Calculated properties

YAg₃P₂S₈ (C2/c, no. 15)
functional: r2SCAN
average phonon frequency of the Ag atoms: 70 cm-1
average phonon frequency of the Y atoms: 136 cm-1
average phonon frequency of the P atoms: 403 cm-1
average phonon frequency of the S atoms: 244 cm-1

LaSb₅O₁₂ (R-3m, no. 166)
functional: r2SCAN
band center of the strongest IR absorption: 641 cm-1
intensity of the strongest IR band: 5011 km/mol
IR intensity summed over all modes: 14219 km/mol
largest ωLO among the polar modes: 812 cm-1